First-principles data

crystal, symmetry, case, theory, result
orthorhombic Ba3Ti2SnO9 (barium titanium tin oxide), Cmmm, "[010], [100] shear strain component = +3.38%", PBE, strain energy 4.219 meV atom⁻¹; shear stress τ 2.972 GPa
rhombohedral CdCl2 (cadmium chloride), R-3m, +2% biaxial strain parallel to (0001), RPBE+D3, strain energy 3.249 meV atom⁻¹; direction-averaged in-plane stress σip (positive for tension) 1.143 GPa
monoclinic ordered W0.25Mo0.75, P2/m, -3% biaxial strain parallel to (001), PET-MAD-S 1.6 (machine-learned potential), strain energy 32.16 meV atom⁻¹; direction-averaged in-plane stress σip (positive for tension) -10.90 GPa
monoclinic CsH2PO4, P2_1/m, "[001], [010] shear strain component = +3.38%", PBEsol, strain energy 0.459 meV atom⁻¹; shear stress τ 0.313 GPa
rock-salt CsCl, Fm-3m, +2% uniaxial strain along [110], revPBE+D3, strain energy 0.939 meV atom⁻¹; stress along the uniaxial loading direction (positive for tension) 0.327 GPa
monoclinic HfMoO5 (hafnium molybdenum oxide), Pm, "[100] axis strained by -4.5%, remaining dimensions unchanged", PET-MAD-S 1.6+D3(BJ) (machine-learned potential), strain energy 19.85 meV atom⁻¹; stress along the uniaxial loading direction (positive for tension) -11.05 GPa
cubic BaSrTi2O6 (barium strontium titanium oxide), Fm-3m, +0.5% [110] uniaxial strain, PET-OMAD-S (machine-learned potential), strain energy 0.270 meV atom⁻¹; stress along the uniaxial loading direction (positive for tension) 1.402 GPa
trigonal ZrSnSSe3, P3m1, +2% biaxial strain parallel to (0001), CHGNet 0.3.0+D3(BJ) (machine-learned potential), strain energy 3.002 meV atom⁻¹; direction-averaged in-plane stress σip (positive for tension) 0.979 GPa
tetragonal Pb2FeNbO6 (lead iron niobium oxide), P4/mmm, "+1.5% biaxial strain parallel to (100), zero out-of-plane strain", PET-OMat-S (machine-learned potential), strain energy 6.401 meV atom⁻¹; direction-averaged in-plane stress σip (positive for tension) 4.918 GPa
rutile-type SiO2, -, +3% [110] uniaxial strain, BKS (force field), strain energy 12.17 meV atom⁻¹; stress along the uniaxial loading direction (positive for tension) 16.34 GPa
trigonal Mo2S2SeTe, P3m1, -1% [0001] uniaxial strain, PBE+D3(BJ), strain energy 0.540 meV atom⁻¹; stress along the uniaxial loading direction (positive for tension) -0.737 GPa
orthorhombic Ba2TiSnO6 (barium titanium tin oxide), Pmm2, +1.6% [001] uniaxial strain, r2SCAN, strain energy 1.564 meV atom⁻¹; stress along the uniaxial loading direction (positive for tension) 2.528 GPa
tetragonal intermetallic Fe2Co3Ni3, P-4m2, +2.25% biaxial strain parallel to (001), MACE-MPA-0 (machine-learned potential), strain energy 6.137 meV atom⁻¹; direction-averaged in-plane stress σip (positive for tension) 3.773 GPa
rhombohedral ordered Sn0.5Ge0.1Si0.4, R3m, +1% biaxial strain parallel to (11-20), PET-MAD-S 1.6 (machine-learned potential), strain energy 1.730 meV atom⁻¹; direction-averaged in-plane stress σip (positive for tension) 1.025 GPa
monoclinic InGaO3 (indium gallium oxide), Cm, -1% [010] uniaxial strain, SevenNet-0 (machine-learned potential), strain energy 0.677 meV atom⁻¹; stress along the uniaxial loading direction (positive for tension) -1.697 GPa
tetragonal ordered ZnSe0.4Te0.6, I-4m2, -1.5% [001] uniaxial strain, PBE, strain energy 0.841 meV atom⁻¹; stress along the uniaxial loading direction (positive for tension) -0.619 GPa